Relaxed structures from a DFT study of Bi on Al's site in Al7BN8 (Cm)

They can include metastable forms and reference structures, such as a clean host or a free molecule. Learned potentials proposed many of the starting structures, and made any amorphous part.

A periodic cell (Al41B6BiN48), relaxed in r2SCAN with forces of up to 0.30 eV/Å left:
96
Lattice="9.7657 0 0.0055 4.8829 -9.1373 0.0027 -0.0177 0 -10.5579" pbc="T T T"
N 8.005 -9.133 -10.53
Al 9.873 -9.13 -10.549
Al 4.856 -3.019 -10.549
N 8.008 -3.009 -10.533
Al 9.881 -3.034 -10.507
N 5.566 -7.586 -9.896
Al 7.435 -7.535 -9.769
N 10.338 -7.573 -9.7
Al 12.184 -7.552 -9.697
Al 7.366 -4.513 -9.658
Al 2.465 -4.597 -9.647
N 10.349 -4.595 -9.633
N 5.481 -4.524 -9.646
Al 2.483 -1.466 -9.602
N 5.479 -1.526 -9.631
Al 7.359 -1.524 -9.645
N 10.361 -1.468 -9.589
N 7.967 -7.299 -8.054
Al 9.784 -7.554 -7.908
Al 9.782 -4.597 -7.868
Al 4.927 -4.495 -7.874
Al 4.962 -1.492 -7.85
Bi 5.027 -7.732 -7.805
N 12.529 -7.411 -7.836
N 3.023 -4.716 -7.817
N 7.893 -4.304 -7.81
Al 9.795 -1.663 -7.818
N 7.895 -1.588 -7.797
N 3.076 -1.511 -7.74
N 10.344 -9.091 -7.003
Al 12.18 -9.097 -6.983
N 10.545 -6.067 -6.996
B 12.132 -6.086 -7.043
Al 7.424 -5.943 -7.005
N 10.403 -3.16 -6.975
Al 2.467 -3.149 -6.956
N 5.697 -2.991 -7.008
B 7.326 -3.01 -7.007
N 5.585 -5.875 -6.904
B 2.411 -0.601 -6.652
N 1.005 -0.535 -6.697
N 12.744 -6.104 -5.376
N 7.861 -3.04 -5.4
N 8.012 -6.095 -5.26
Al 9.756 -3.087 -5.258
Al 5.004 -3.037 -5.257
N 3.028 -0.114 -5.309
Al 4.898 -0.013 -5.262
N 8.003 -0.003 -5.27
Al 4.865 -6.06 -5.229
Al 9.885 -6.102 -5.25
N 3.121 -3.079 -5.235
Al 0.101 -0.101 -5.14
N 5.497 -7.616 -4.392
Al 7.383 -7.61 -4.398
N 10.379 -7.65 -4.356
Al 12.255 -7.645 -4.361
Al 7.372 -4.595 -4.373
Al 7.378 -1.505 -4.362
Al 2.484 -4.567 -4.348
N 5.494 -4.566 -4.342
N 10.379 -4.57 -4.337
Al 2.473 -1.637 -4.273
N 10.357 -1.638 -4.252
N 5.508 -1.506 -4.347
Al 4.973 -7.62 -2.592
Al 9.831 -7.601 -2.586
N 7.924 -4.659 -2.551
Al 9.839 -4.572 -2.572
Al 4.945 -4.521 -2.585
Al 4.965 -1.528 -2.572
N 12.815 -7.74 -2.524
N 7.918 -7.499 -2.55
N 3.037 -4.433 -2.507
N 3.049 -1.672 -2.474
Al 9.816 -1.546 -2.52
N 7.911 -1.385 -2.51
N 5.705 -6.054 -1.802
B 7.346 -6.034 -1.76
N 10.592 -9.129 -1.742
B 12.22 -9.132 -1.725
N 10.433 -6.089 -1.738
Al 12.267 -6.087 -1.716
N 10.592 -3.056 -1.689
B 2.457 -3.042 -1.683
N 5.542 -3.033 -1.698
Al 7.38 -3.035 -1.699
N 0.665 -0.013 -1.75
Al 2.504 -0.003 -1.705
N 7.874 -6.006 -0.242
N 12.753 -9.118 -0.118
Al 5.004 -6.023 -0.06
N 2.975 -3.031 -0.085
Al 9.755 -6.067 -0.036
N 12.901 -6.07 0.008
Al 9.766 -0.003 -0.043

A periodic cell (Al41B6BiN48, charge -2), relaxed in r2SCAN with forces of up to 0.36 eV/Å left:
96
Lattice="9.7657 0 0.0055 4.8829 -9.1373 0.0027 -0.0177 0 -10.5579" pbc="T T T"
Al 9.711 -0.018 -10.551
N 12.901 -6.133 -10.519
Al 9.892 -3.056 -10.51
Al 4.889 -3.035 -10.536
N 8.019 -3.019 -10.527
N 3.147 -0.033 -10.539
N 5.638 -7.631 -9.887
N 10.322 -7.603 -9.691
Al 12.207 -7.659 -9.633
Al 7.478 -7.631 -9.649
Al 2.495 -4.627 -9.633
N 10.379 -4.61 -9.629
N 5.487 -4.542 -9.632
Al 7.373 -4.521 -9.638
Al 2.502 -1.503 -9.623
N 5.53 -1.54 -9.646
Al 7.432 -1.48 -9.604
N 10.395 -1.517 -9.625
Bi 4.783 -7.808 -7.858
Al 9.781 -4.532 -7.86
Al 4.994 -1.507 -7.867
N 7.955 -7.703 -7.805
Al 9.931 -7.578 -7.848
N 12.299 -7.253 -7.765
N 3.011 -4.642 -7.803
Al 4.941 -4.536 -7.833
N 7.909 -4.447 -7.819
Al 9.774 -1.561 -7.845
N 3.115 -1.449 -7.801
N 7.868 -1.812 -7.73
Al 7.375 -0.017 -7.122
Al 7.417 -6.079 -6.963
B 12.064 -6.002 -7.006
B 7.318 -3.08 -7.014
N 10.407 -3.074 -6.985
Al 2.477 -3.036 -6.974
N 5.686 -3.013 -7.006
N 5.53 -0.007 -6.992
N 10.448 -5.974 -6.936
B 2.511 -0.204 -6.889
N 5.65 -5.812 -6.828
N 1.047 -0.382 -6.802
N 12.735 -6.06 -5.359
N 7.862 -3.09 -5.374
Al 5.013 -3.055 -5.262
Al 9.759 -3.069 -5.271
N 3.064 -0.037 -5.32
Al 4.931 -0.008 -5.27
N 8.039 -0.005 -5.339
Al 4.877 -6.057 -5.242
N 8.017 -6.108 -5.201
Al 9.866 -6.075 -5.2
N 3.13 -3.05 -5.242
Al 0.153 -0.058 -5.212
N 5.51 -7.606 -4.363
Al 7.392 -7.608 -4.356
N 10.409 -7.638 -4.359
Al 12.287 -7.645 -4.413
N 5.525 -1.514 -4.36
Al 7.401 -1.505 -4.417
N 5.482 -4.564 -4.294
Al 7.355 -4.614 -4.349
Al 2.497 -4.537 -4.338
N 10.388 -4.537 -4.314
Al 2.499 -1.576 -4.334
N 10.383 -1.6 -4.298
N 12.822 -7.738 -2.569
Al 4.973 -7.64 -2.582
Al 9.853 -7.612 -2.588
Al 9.848 -4.58 -2.555
Al 4.954 -4.54 -2.55
Al 4.971 -1.544 -2.592
Al 9.838 -1.541 -2.553
N 7.928 -1.421 -2.572
N 7.936 -7.502 -2.508
N 7.934 -4.69 -2.507
N 3.044 -4.445 -2.487
N 3.057 -1.668 -2.502
N 5.715 -6.077 -1.762
N 5.7 -0.01 -1.776
B 7.349 -0.019 -1.77
B 7.356 -6.072 -1.716
N 10.446 -6.101 -1.721
Al 12.286 -6.121 -1.697
B 2.472 -3.061 -1.691
N 10.599 -3.061 -1.7
N 5.557 -3.035 -1.694
Al 7.397 -3.033 -1.695
N 0.663 -0.028 -1.728
Al 2.501 -0.015 -1.691
N 7.84 -0.01 -0.284
N 7.894 -6.057 -0.148
N 3.005 -3.061 -0.107
Al 5.032 -6.07 -0.014
Al 9.777 -6.088 -0.01
Al 5.03 -0.022 -0.006

A periodic cell (Al41B6BiN48, charge -4), relaxed in r2SCAN with forces of up to 0.30 eV/Å left:
96
Lattice="9.7657 0 0.0055 4.8829 -9.1373 0.0027 -0.0177 0 -10.5579" pbc="T T T"
N 12.885 -6.161 -10.495
Al 9.866 -3.075 -10.52
Al 4.874 -3.036 -10.539
N 7.994 -3.013 -10.51
N 5.659 -7.651 -9.965
Al 7.489 -7.648 -9.731
N 10.301 -7.619 -9.696
Al 2.496 -1.517 -9.702
N 10.38 -1.525 -9.659
Al 12.185 -7.693 -9.621
Al 2.485 -4.653 -9.6
N 10.366 -4.619 -9.614
N 5.468 -4.547 -9.613
Al 7.355 -4.512 -9.609
N 5.524 -1.541 -9.637
Al 7.428 -1.462 -9.594
Bi 4.75 -7.753 -7.952
N 7.947 -7.722 -7.865
N 3.078 -1.451 -7.883
Al 4.96 -1.513 -7.865
Al 9.771 -1.549 -7.872
Al 9.981 -7.584 -7.833
N 3.002 -4.657 -7.768
Al 4.935 -4.55 -7.808
N 7.901 -4.452 -7.791
Al 9.77 -4.519 -7.845
N 12.184 -7.279 -7.728
N 7.869 -1.814 -7.724
Al 7.347 -0.022 -7.103
B 12.045 -6.004 -6.96
B 7.324 -3.092 -6.994
Al 2.485 -3.005 -6.969
N 5.677 -3.022 -7
N 10.411 -3.047 -6.993
B 2.52 -0.1 -7.022
N 5.505 -0.037 -6.969
Al 7.429 -6.12 -6.938
N 10.417 -5.945 -6.909
N 0.988 -0.269 -6.92
N 5.665 -5.83 -6.807
N 3.021 -0.026 -5.566
N 12.736 -6.051 -5.357
N 7.87 -3.101 -5.376
Al 9.777 -3.057 -5.266
Al 4.999 -3.045 -5.25
N 8.053 -0.005 -5.335
N 8.008 -6.151 -5.167
Al 4.895 -6.062 -5.221
Al 9.847 -6.075 -5.179
N 3.123 -3.007 -5.227
Al 0.182 -0.042 -5.243
Al 4.861 -0.009 -5.231
N 5.521 -7.609 -4.366
N 10.417 -7.627 -4.366
Al 12.285 -7.645 -4.405
N 5.534 -1.522 -4.364
Al 7.401 -1.508 -4.411
Al 7.455 -7.74 -4.27
N 5.474 -4.556 -4.288
Al 7.352 -4.633 -4.334
Al 2.496 -4.512 -4.327
N 10.382 -4.532 -4.308
N 10.408 -1.579 -4.338
Al 2.573 -1.431 -4.271
N 12.841 -7.759 -2.568
Al 9.744 -7.687 -2.61
Al 5.006 -7.629 -2.586
Al 9.874 -1.56 -2.584
Al 4.861 -1.474 -2.613
N 7.953 -1.413 -2.577
N 7.914 -4.617 -2.498
Al 9.82 -4.607 -2.549
N 3.026 -4.529 -2.481
Al 4.926 -4.512 -2.542
N 7.865 -7.272 -2.399
N 2.988 -1.901 -2.415
Al 2.587 -0.022 -1.911
N 5.681 -6.026 -1.754
N 0.7 -0.041 -1.787
N 5.749 -0.013 -1.759
B 7.369 -0.019 -1.778
Al 12.264 -6.175 -1.694
N 10.421 -6.144 -1.732
B 7.348 -6.008 -1.697
B 2.461 -3.141 -1.681
N 10.564 -3.11 -1.693
N 5.53 -2.994 -1.699
Al 7.372 -2.988 -1.695
N 7.874 -0.016 -0.286
N 7.89 -6.003 -0.102
N 2.992 -3.126 -0.074
N 3.169 -0.053 -0.08
Al 9.774 -0.034 -0.073
Al 5.021 -6.072 -0.023
Al 9.766 -6.097 -0.017
Al 5.023 -0.036 -0.028

A periodic cell (Al41B6BiN48, charge -3, atomic moments summing to 0.4 μB), relaxed in r2SCAN with forces of up to 0.21 eV/Å left:
96
Lattice="9.7657 0 0.0055 4.8829 -9.1373 0.0027 -0.0177 0 -10.5579" pbc="T T T"
N 12.891 -6.15 -10.508
Al 9.876 -3.069 -10.521
Al 4.877 -3.037 -10.539
N 8.004 -3.018 -10.52
N 5.644 -7.644 -9.931
Al 7.48 -7.647 -9.692
N 10.297 -7.613 -9.701
Al 2.493 -1.514 -9.669
Al 12.182 -7.679 -9.635
Al 2.487 -4.643 -9.616
N 10.369 -4.616 -9.623
N 5.472 -4.545 -9.622
Al 7.359 -4.518 -9.624
N 5.522 -1.541 -9.642
Al 7.427 -1.472 -9.599
N 10.381 -1.525 -9.649
Bi 4.747 -7.777 -7.914
Al 9.773 -4.521 -7.854
Al 4.967 -1.515 -7.868
Al 9.773 -1.549 -7.863
N 7.948 -7.728 -7.831
Al 9.979 -7.582 -7.84
N 12.194 -7.277 -7.751
N 3.003 -4.657 -7.784
Al 4.936 -4.544 -7.819
N 7.903 -4.451 -7.805
N 3.086 -1.446 -7.849
N 7.868 -1.815 -7.728
Al 7.355 -0.026 -7.11
B 12.044 -6.003 -6.982
B 7.32 -3.091 -7.004
N 10.408 -3.055 -6.992
Al 2.48 -3.019 -6.977
N 5.68 -3.02 -7.004
B 2.52 -0.117 -6.976
N 5.512 -0.033 -6.981
Al 7.426 -6.105 -6.949
N 10.424 -5.951 -6.92
N 1.011 -0.297 -6.879
N 5.661 -5.824 -6.819
N 3.037 -0.027 -5.462
N 12.734 -6.059 -5.363
N 7.867 -3.096 -5.376
Al 9.769 -3.063 -5.271
Al 5.003 -3.049 -5.257
Al 4.893 -0.009 -5.256
N 8.046 -0.006 -5.333
Al 4.887 -6.058 -5.233
N 8.011 -6.127 -5.18
Al 9.852 -6.073 -5.19
N 3.124 -3.029 -5.238
Al 0.169 -0.047 -5.234
N 5.514 -7.606 -4.364
N 10.406 -7.632 -4.364
Al 12.28 -7.645 -4.411
N 5.523 -1.517 -4.362
Al 7.396 -1.509 -4.414
Al 7.421 -7.669 -4.314
N 5.476 -4.558 -4.293
Al 7.352 -4.62 -4.34
Al 2.495 -4.527 -4.337
N 10.383 -4.535 -4.312
N 10.397 -1.586 -4.324
Al 2.535 -1.506 -4.311
N 12.825 -7.752 -2.569
Al 4.983 -7.633 -2.586
Al 9.795 -7.649 -2.598
Al 9.829 -4.593 -2.554
Al 9.853 -1.551 -2.575
Al 4.913 -1.51 -2.602
N 7.937 -1.416 -2.575
N 7.92 -4.65 -2.501
N 3.033 -4.494 -2.488
Al 4.937 -4.527 -2.549
N 3.016 -1.811 -2.455
N 7.894 -7.36 -2.443
N 5.694 -6.05 -1.761
N 0.682 -0.034 -1.767
Al 2.547 -0.019 -1.812
N 5.721 -0.012 -1.767
B 7.356 -0.019 -1.778
Al 12.271 -6.15 -1.697
N 10.43 -6.123 -1.729
B 7.351 -6.043 -1.706
B 2.465 -3.104 -1.691
N 10.578 -3.086 -1.702
N 5.539 -3.015 -1.699
Al 7.38 -3.01 -1.695
N 7.856 -0.014 -0.287
N 7.888 -6.029 -0.121
N 2.994 -3.1 -0.093
Al 5.026 -6.072 -0.023
Al 9.766 -6.092 -0.016
N 3.161 -0.048 -0.041
Al 5.019 -0.033 -0.019
Al 9.753 -0.03 -0.042

A periodic cell (Al41B6BiN48, charge -1, atomic moments summing to 0.6 μB), relaxed in r2SCAN with forces of up to 0.33 eV/Å left:
96
Lattice="9.7657 0 0.0055 4.8829 -9.1373 0.0027 -0.0177 0 -10.5579" pbc="T T T"
N 8.017 -9.136 -10.528
Al 4.866 -3.019 -10.547
N 8.013 -3.015 -10.544
Al 9.887 -3.048 -10.512
N 5.597 -7.582 -9.912
Al 7.449 -7.537 -9.754
N 10.367 -7.58 -9.706
Al 12.22 -7.567 -9.675
Al 7.37 -4.514 -9.652
Al 2.47 -4.601 -9.639
N 10.354 -4.604 -9.634
N 5.484 -4.52 -9.643
Al 2.493 -1.474 -9.603
N 5.488 -1.523 -9.638
Al 7.374 -1.524 -9.645
N 10.386 -1.504 -9.611
N 8.01 -7.294 -8.055
Al 9.823 -7.534 -7.908
Al 9.766 -4.578 -7.867
Al 4.922 -4.496 -7.862
Al 4.981 -1.484 -7.852
Bi 4.956 -7.84 -7.835
N 12.504 -7.335 -7.806
N 3.012 -4.682 -7.813
N 7.885 -4.32 -7.812
N 7.851 -1.665 -7.781
Al 9.759 -1.602 -7.842
N 3.094 -1.493 -7.743
N 10.378 -9.082 -7.013
Al 12.232 -9.094 -7.03
Al 7.4 -5.959 -7.009
N 10.532 -6.03 -6.984
B 12.122 -6.046 -7.032
Al 2.451 -3.119 -6.962
N 10.384 -3.125 -6.994
N 5.683 -2.986 -7.006
B 7.309 -3.019 -7.024
N 5.586 -5.833 -6.886
N 1.028 -0.552 -6.685
B 2.429 -0.591 -6.652
N 12.74 -6.083 -5.366
N 7.854 -3.049 -5.397
N 8.009 -6.096 -5.255
Al 9.876 -6.091 -5.25
Al 9.749 -3.077 -5.271
Al 4.996 -3.044 -5.264
N 3.049 -0.105 -5.306
Al 4.92 -0.007 -5.277
N 8.012 -0.002 -5.283
Al 4.868 -6.056 -5.245
N 3.111 -3.071 -5.235
Al 0.111 -0.088 -5.147
N 5.499 -7.611 -4.379
Al 7.383 -7.608 -4.398
N 10.385 -7.641 -4.362
Al 12.263 -7.637 -4.379
Al 7.363 -4.596 -4.376
N 5.508 -1.507 -4.356
Al 7.379 -1.507 -4.38
Al 2.483 -4.56 -4.344
N 5.487 -4.561 -4.328
N 10.377 -4.559 -4.339
Al 2.471 -1.626 -4.28
N 10.355 -1.63 -4.25
Al 4.972 -7.625 -2.582
Al 9.831 -7.603 -2.594
Al 9.837 -4.572 -2.577
Al 4.946 -4.523 -2.579
Al 4.964 -1.527 -2.581
N 12.814 -7.739 -2.537
N 7.918 -7.503 -2.548
N 7.924 -4.664 -2.549
N 3.037 -4.431 -2.502
N 3.047 -1.671 -2.478
Al 9.814 -1.54 -2.517
N 7.909 -1.389 -2.529
N 10.585 -9.129 -1.757
N 5.707 -6.055 -1.795
B 7.349 -6.035 -1.755
B 12.219 -9.136 -1.733
N 10.434 -6.091 -1.742
Al 12.27 -6.094 -1.715
N 10.593 -3.06 -1.696
B 2.46 -3.045 -1.683
N 5.542 -3.029 -1.701
Al 7.38 -3.033 -1.707
N 0.658 -0.016 -1.725
Al 2.498 -0.004 -1.695
N 12.737 -9.127 -0.168
N 7.886 -6.008 -0.241
N 2.988 -3.039 -0.092
Al 9.903 -9.129 0.002
Al 9.767 -6.077 -0.031
N 12.911 -6.073 0.008
Al 5.015 -6.024 -0.049
Al 9.749 -0.005 0.006

A periodic cell (Al41B6BiN48, charge +1, atomic moments summing to 0.7 μB), relaxed in r2SCAN with forces of up to 0.62 eV/Å left:
96
Lattice="9.7657 0 0.0055 4.8829 -9.1373 0.0027 -0.0177 0 -10.5579" pbc="T T T"
Al 9.877 -9.136 -10.546
N 12.891 -6.084 -10.54
Al 4.855 -3.028 -10.549
N 8.007 -3.015 -10.53
Al 9.88 -3.039 -10.518
N 3.126 -0.002 -10.537
N 5.577 -7.614 -9.884
Al 7.464 -7.547 -9.768
N 10.344 -7.575 -9.681
Al 12.188 -7.569 -9.705
Al 7.375 -4.518 -9.655
Al 2.472 -4.604 -9.647
N 10.358 -4.593 -9.63
N 5.487 -4.536 -9.639
Al 2.479 -1.472 -9.62
N 5.468 -1.535 -9.623
Al 7.349 -1.535 -9.646
N 10.359 -1.472 -9.598
N 7.94 -7.343 -8.026
Al 9.772 -7.561 -7.9
Al 9.806 -4.58 -7.863
Al 4.936 -4.494 -7.873
Bi 5.037 -7.679 -7.809
N 12.574 -7.444 -7.813
N 3.033 -4.72 -7.807
N 7.908 -4.313 -7.802
Al 9.773 -1.66 -7.844
N 7.886 -1.597 -7.796
Al 4.95 -1.492 -7.846
N 3.04 -1.477 -7.73
N 10.344 -9.092 -7.004
Al 12.175 -9.129 -6.967
N 10.564 -6.074 -7.001
B 12.159 -6.069 -6.997
Al 7.443 -5.945 -6.997
N 10.414 -3.118 -6.972
N 5.692 -2.998 -7.005
B 7.326 -3.018 -7.001
N 5.595 -5.887 -6.89
Al 2.477 -3.146 -6.949
N 0.933 -0.386 -6.789
B 2.403 -0.515 -6.705
N 12.741 -6.103 -5.385
N 7.858 -3.04 -5.4
N 2.994 -0.105 -5.351
N 8.02 -6.093 -5.257
Al 9.752 -3.083 -5.257
Al 4.885 -0.015 -5.268
N 7.995 -0.007 -5.264
Al 4.861 -6.059 -5.21
Al 9.89 -6.103 -5.245
N 3.126 -3.078 -5.235
Al 5.005 -3.04 -5.25
Al 0.081 -0.078 -5.138
N 10.368 -7.655 -4.357
Al 12.244 -7.65 -4.358
N 5.493 -7.61 -4.387
Al 7.377 -7.597 -4.391
Al 7.375 -4.597 -4.366
Al 7.364 -1.507 -4.357
Al 2.482 -4.56 -4.343
N 5.496 -4.57 -4.338
N 10.378 -4.566 -4.34
Al 2.482 -1.637 -4.278
N 10.369 -1.615 -4.289
N 5.493 -1.502 -4.346
Al 4.966 -7.621 -2.588
Al 9.832 -7.603 -2.581
Al 9.839 -4.577 -2.571
Al 4.949 -4.527 -2.578
Al 4.965 -1.532 -2.566
N 12.811 -7.742 -2.526
N 7.918 -7.502 -2.55
N 7.925 -4.667 -2.546
N 3.04 -4.437 -2.507
N 3.049 -1.671 -2.481
Al 9.822 -1.545 -2.541
N 7.913 -1.39 -2.517
N 5.71 -6.066 -1.791
B 7.352 -6.04 -1.757
N 0.666 -0.014 -1.754
N 10.594 -9.132 -1.738
N 10.438 -6.092 -1.733
Al 12.272 -6.091 -1.713
N 10.594 -3.054 -1.701
B 2.457 -3.046 -1.691
N 5.546 -3.037 -1.696
Al 7.384 -3.04 -1.698
Al 2.506 -0.006 -1.71
B 7.335 0 -1.735
N 7.88 -6.016 -0.231
N 12.747 -9.128 -0.118
Al 5.01 -6.026 -0.059
N 2.974 -3.039 -0.086
Al 9.753 -0.029 -0.058
Al 9.764 -6.067 -0.031

A periodic cell (Al41B6BiN48, charge +2), relaxed in r2SCAN with forces of up to 0.16 eV/Å left:
96
Lattice="9.7657 0 0.0055 4.8829 -9.1373 0.0027 -0.0177 0 -10.5579" pbc="T T T"
Bi 5.039 -0.003 -10.55
Al 4.999 -6.095 -10.548
N 12.897 -6.068 -10.546
N 8.014 -3.075 -10.549
Al 9.882 -3.048 -10.546
N 2.934 -0.003 -10.523
N 5.422 -7.646 -9.626
Al 7.285 -7.598 -9.603
Al 12.36 -7.537 -9.601
Al 2.484 -4.6 -9.634
N 5.495 -4.574 -9.629
N 10.377 -4.567 -9.625
Al 7.367 -4.543 -9.632
Al 7.475 -1.607 -9.604
Al 2.404 -1.546 -9.606
N 10.309 -1.498 -9.625
N 10.44 -7.413 -9.537
N 5.557 -1.729 -9.54
Al 4.951 -4.599 -7.851
N 7.915 -7.736 -7.807
Al 4.95 -7.607 -7.822
Al 9.816 -7.588 -7.77
N 12.811 -7.486 -7.767
N 3.039 -4.703 -7.799
Al 9.834 -4.542 -7.848
N 7.922 -4.439 -7.796
N 7.928 -1.656 -7.771
Al 4.932 -1.553 -7.774
Al 9.835 -1.535 -7.821
N 3.031 -1.405 -7.809
N 5.548 -6.096 -6.985
Al 7.381 -6.077 -6.971
N 10.596 -6.067 -7.002
B 12.226 -6.079 -6.976
Al 2.498 -3.064 -6.974
N 5.713 -3.074 -7.005
B 7.343 -3.063 -6.979
N 10.431 -3.045 -6.982
N 0.829 -0.002 -7.011
B 2.443 -0.002 -6.991
N 5.537 -0.003 -7.022
Al 7.382 -0.003 -6.979
N 12.75 -6.082 -5.393
N 7.868 -3.059 -5.396
N 2.983 -0.002 -5.417
Al 4.882 -6.091 -5.274
N 8.027 -6.093 -5.253
Al 9.899 -6.067 -5.256
Al 5.016 -3.075 -5.26
Al 9.765 -3.051 -5.271
N 3.143 -3.048 -5.256
Al 0.125 -0.003 -5.257
Al 4.88 -0.002 -5.293
N 8.016 -0.003 -5.259
N 5.498 -7.593 -4.363
Al 7.37 -7.585 -4.39
N 10.391 -7.633 -4.399
Al 12.273 -7.643 -4.384
Al 7.382 -4.609 -4.361
Al 2.5 -4.533 -4.364
Al 2.487 -1.557 -4.392
N 5.508 -1.509 -4.402
Al 7.389 -1.5 -4.386
N 10.381 -1.549 -4.36
N 5.503 -4.602 -4.347
N 10.386 -4.539 -4.344
Al 9.808 -7.54 -2.667
Al 4.925 -1.603 -2.671
Al 4.966 -7.619 -2.595
Al 4.961 -4.566 -2.582
Al 9.844 -4.577 -2.579
Al 9.849 -1.524 -2.591
N 12.82 -7.748 -2.527
N 7.916 -7.499 -2.525
N 7.925 -4.705 -2.511
N 3.042 -4.438 -2.514
N 3.034 -1.643 -2.528
N 7.937 -1.393 -2.529
N 5.752 -0.003 -1.957
Al 2.445 -0.002 -1.765
B 7.428 -0.004 -1.804
N 5.714 -6.094 -1.736
B 7.33 -6.083 -1.726
N 10.424 -6.108 -1.709
Al 12.27 -6.094 -1.706
B 2.448 -3.06 -1.728
N 5.542 -3.035 -1.713
Al 7.387 -3.048 -1.709
N 10.597 -3.049 -1.733
N 0.625 -0.002 -1.719
N 7.862 -6.109 -0.112
N 2.98 -3.035 -0.115
N 7.806 -0.003 -0.122
Al 9.744 -6.003 -0.012
Al 4.861 -3.139 -0.016
Al 9.742 -0.003 -0.002

A periodic cell (Al41B6BiN48), relaxed in r2SCAN with forces of up to 0.32 eV/Å left:
96
Lattice="9.7657 0 0.0055 4.8829 -9.1373 0.0027 -0.0177 0 -10.5579" pbc="T T T"
Al 4.99 -6.114 -10.522
N 12.887 -6.095 -10.523
Al 9.745 -6.035 -10.534
Al 4.862 -3.103 -10.537
N 8.006 -3.043 -10.526
Al 9.874 -3.023 -10.519
N 2.9 0 -10.457
Al 9.685 0 -10.45
N 7.849 -0.001 -10.187
N 5.453 -7.614 -9.579
Al 7.312 -7.624 -9.583
Al 2.481 -4.594 -9.642
N 5.491 -4.588 -9.634
Al 7.364 -4.545 -9.64
N 10.373 -4.549 -9.632
Al 2.431 -1.514 -9.586
N 10.336 -1.522 -9.576
Al 12.303 -7.516 -9.478
N 10.423 -7.363 -9.458
N 5.54 -1.773 -9.464
Al 7.42 -1.622 -9.482
Al 4.951 -4.594 -7.856
Al 9.834 -4.543 -7.854
N 7.902 -7.736 -7.754
Al 4.941 -7.591 -7.805
Al 9.811 -7.58 -7.761
N 3.037 -4.677 -7.8
N 7.921 -4.463 -7.798
Al 4.929 -1.558 -7.765
Al 9.824 -1.546 -7.802
N 3.022 -1.404 -7.757
N 12.806 -7.419 -7.669
N 7.922 -1.721 -7.673
N 5.539 -6.082 -6.96
Al 7.369 -6.08 -6.957
N 10.588 -6.034 -6.977
Al 2.486 -3.058 -6.959
N 5.705 -3.102 -6.98
N 10.422 -3.055 -6.957
N 0.809 0.001 -6.993
B 2.44 -0.001 -6.974
N 5.539 0 -7.014
Al 7.38 -0.001 -6.995
B 12.227 -6.066 -6.947
B 7.345 -3.074 -6.95
N 12.756 -6.044 -5.372
N 7.873 -3.095 -5.375
N 2.982 -0.001 -5.391
Al 9.864 -6.023 -5.269
Al 4.981 -3.115 -5.271
Al 4.879 -0.001 -5.299
N 8.003 -0.001 -5.262
Al 4.883 -6.093 -5.25
N 7.999 -6.08 -5.23
N 3.116 -3.059 -5.233
Al 9.766 -3.045 -5.247
Al 0.115 0 -5.245
N 10.357 -7.579 -4.47
Al 12.234 -7.608 -4.453
N 5.474 -1.559 -4.472
Al 7.351 -1.532 -4.456
N 5.51 -7.598 -4.351
Al 7.378 -7.59 -4.369
Al 2.495 -1.548 -4.372
N 5.491 -4.609 -4.313
Al 7.368 -4.608 -4.326
Al 2.485 -4.531 -4.328
N 10.374 -4.529 -4.31
N 10.393 -1.539 -4.349
Al 9.819 -7.554 -2.706
Al 4.936 -1.584 -2.708
N 12.849 -7.725 -2.63
Al 4.981 -7.625 -2.579
Al 9.866 -1.511 -2.576
N 7.968 -1.415 -2.631
N 7.917 -7.511 -2.509
N 7.92 -4.689 -2.484
Al 4.955 -4.56 -2.547
Al 9.838 -4.578 -2.544
N 3.037 -4.451 -2.486
N 3.034 -1.628 -2.513
N 5.896 0 -2.38
B 7.312 -0.003 -2.4
N 5.712 -6.093 -1.717
B 7.339 -6.082 -1.684
N 10.423 -6.127 -1.706
Al 12.27 -6.131 -1.689
B 2.456 -3.057 -1.686
N 5.54 -3.011 -1.709
Al 7.387 -3.009 -1.691
N 10.594 -3.042 -1.714
N 0.589 0.001 -1.664
Al 2.436 -0.001 -1.663
N 7.872 -6.101 -0.107
N 2.989 -3.039 -0.11
Bi 5.182 0.001 -0.095
